First-principles data

Calculations on the (110) facet of NiAu$_{4}$Cu$_{5}$ (P4/mmm, No. 123) (film 4.1 angstroms in thickness) with EAM (force field) yield a surface energy of 1.40 J/m².
Calculations on the (110) surface of Ta5W3 (P4/mmm) (11.4 Å film) with optB88-vdW (remark: doubtful: it includes the strain energy of another functional's geometry) yield a surface energy of 2.96 J/m².
Calculations on the (100) facet of LaFe$_{2}$AlO$_{6}$ (Imm2, No. 44) (film 5.6 angstroms in thickness) with r2SCAN meta-GGA yield a surface energy of 1.02 J/m².
Calculations on the (101) facet of BaIr$_{2}$B$_{2}$ (I4/mmm, No. 139) (film 7.4 angstroms in thickness) with PET-OMat-S (machine-learned potential) yield a surface energy of 1.28 J/m².
With DFT (PBEsol), we obtain for the (10-10) surface of RhCo (P-3m1) (4.5 Å film) a surface energy of 2.67 J/m².
Calculations on the (010) facet of InAl$_{2}$AsSb$_{2}$ (Imm2, No. 44) (film 19.4 angstroms in thickness) with r2SCAN+rVV10 (remark: doubtful: it includes the strain energy of another functional's geometry) yield a surface energy of 0.74 J/m².
With r2SCAN+rVV10, we obtain for the (101) surface of PdS (P42/mmc) (9.1 Å film) a surface energy of 0.93 J/m².
Calculations on the (100) facet of In$_{2}$BP$_{3}$ (I-4m2, No. 119) (film 5.6 angstroms in thickness) with DFT (PBEsol) yield a surface energy of 0.73 J/m².